DFT results

We ran r2SCAN, for its lowest face on Ba3GaN3 (P63/m) and found that its E_surf is 0.43 J/m^2 and its surface IP is 2.84 eV.